TaNb2O6 in P21/c
functional: r²SCAN
ε_elec from r2SCAN: 12.33

Ca₂Ti₃O₈ in C2/m
functional: the study of doping limits (r²SCAN, against HSE06's band edges)
n-type Fermi-level limit below E_C: -0.33 eV
p-type doping limit relative to the valence band maximum: 1.75 eV

Ba4In2Te2Se5 in P4/mbm, (100) surface
functional: r²SCAN+rVV10
valence band maximum below the vacuum level: 4.98 eV

MnFeGa₂(111) surface in P4/mmm
functional: r²SCAN
E_vac − E_F: 4.61 eV

Pd₈SbAs₂ in C2/m
functional: r²SCAN
magnetic moment per atom: 0.00 μB per atom

Sr₃Ga₂ in C2/c
functional: r²SCAN+rVV10
elongation of the equilibrium crystal habit: 1.13
ECS flatness: 1.07
Wulff area ratio A_{hkl}/A_total for the dominant form: 30 %
Wulff-averaged surface energy: 0.65 J m⁻²
formation energy of a 5-nanometer particle: -0.228 eV per atom
sphericity (Wulff construction): 0.94

MgAl₂Te₄ in I4̄
functional: HSE06
theoretical E_g^dir: 3.04 eV
theoretical electronic band gap E_g with SOC included: 2.72 eV

AgCd₂InS₄ in Cm
functional: HSE06
theoretical energy gap: 1.23 eV

Ca₂₄Ru₅MoO₃₆ in P3̄
functional: HSE06
theoretical energy gap: 0.37 eV

C₆O₃N₆(011) surface in P2₁
functional: r²SCAN+rVV10
surface energy: 0.14 J m⁻²

GdAlSi(101) surface in I4₁md
functional: r²SCAN
surface energy: 1.28 J m⁻²

La3N2 in C2/m, (131) surface
functional: r²SCAN+rVV10
surface energy: 0.77 J m⁻²

Hg3Cd8HfSe12 in P1
functional: r²SCAN+rVV10
density: 6.35 g/cc
decomposition energy ΔE_d (compound minus competing phases): 123 meV/atom
cohesive energy: 2.76 eV per atom

ZrAsSe in Immm
functional: r²SCAN
volume: 20.7 Å³/atom

La₃SbSe₂(010) surface in Immm
functional: r²SCAN
surface energy: 0.54 J m⁻²

YZnAl in P63/mmc, (10-12) surface
functional: r²SCAN
E_vac − E_F: 3.45 eV